- TiTaN [P4/mmm]: HSE06 calculated band gap in the presence of spin-orbit coupling 0.00 eV